r²SCAN+rVV10 gives trivalent Si center back-bonded to two Si atoms and one O atom near the Si(001)/HfO2 interface (0.4 Å into the Si from interface 1, the upper (001) face of Si against HfO2, total charge 0, reaction: Si• + HCl → Si-Cl + H) (remark: one path at one site in one model; the released atom ends up bonded, not free; the start was held apart, and is no minimum; a doubtful saddle; no saddle lies above both ends; the climb out of an intermediate well exceeds this barrier; more than one step, with one saddle converged; not checked against measurements) a barrier for the forward reaction of 0.00 eV.

r²SCAN+rVV10 gives a single F adatom on Al(110) (remark: this method missed its lab check on barriers) a ΔE_hop, easy direction of 0.244 eV and an activation energy for adatom hopping in the second easiest direction of 0.560 eV.